First-principles data

Crystal  Space group  Case  Functional  Remark  Workfunction [eV]
Pt<sub>4</sub>Ta(110) slab  I4/m  13.3 Å thick  DFT (PBEsol)  -  5.08
Ag<sub>2</sub>LaPd<sub>5</sub>(100) slab  I4/mmm  10.4 Å thick  DFT (PBEsol)  -  4.27
Cu<sub>2</sub>Pd<sub>3</sub>V  -  (101) film, ~13 Å slab cut parallel to the {301} planes of the tetragonal parent structure  HISS  -  4.42
Au<sub>2</sub>PdSn<sub>4</sub>(010) slab  C2/m  8.3 Å thick  DFT (r2SCAN)  -  4.43
MoTa<sub>2</sub>W<sub>9</sub>  -  (10-10) film, ≈8-Å-thick layer, film plane {211} in the underlying cubic frame, outermost W exchanged for Re  HSE12s  -  4.46
S<sub>2</sub>Sc<sub>3</sub>Se(001) slab  Immm  22.2 Å thick  MS-B86bl  -  2.75
V8N  P42/mnm  (100) surface, 12.9 Å film  r²SCAN+rVV10  -  4.86
Mg3La4Y  P4/mmm  (110) surface, 13.6 Å film  HSEsol  -  3.03
Ag<sub>5</sub>Pt<sub>7</sub>(100) slab  P2/m  17.8 Å thick  DFT (PBEsol)  -  5.33
NiAl2  I4/mmm  (100) surface, 8.0 Å film  DFT-LDA  -  4.78
AsB<sub>5</sub>P<sub>2</sub>Sb<sub>2</sub>(11-20) slab  R3m  5.2 Å thick  DFT (PBEsol)  -  5.28
Sc2PdAg  P4/mmm  (110) surface, 11.7 Å film  hybrid DFT (HSE06)  -  3.48
CaCoNiSi<sub>2</sub>(100) slab  I-4m2  7.7 Å thick  r²SCAN+rVV10  doubtful: the cells may differ in a second way, such as a distortion that only some of them made, so their differences needn't come from the stated change  4.25
Hf<sub>5</sub>In<sub>3</sub>  -  (110) film, ≈11-Å-thick layer, film plane {100} in the underlying cubic frame, outermost In exchanged for Ga  hybrid DFT (HSE06)  -  3.83
ZrCo4Ge6  I-42m  (001) surface, 12.8 Å film  r²SCAN+rVV10  -  5.13
Ag<sub>5</sub>Au<sub>4</sub>In  -  (100) film, thickness ≈ 7 Å, indices referred to the ordered cell  TM  -  4.32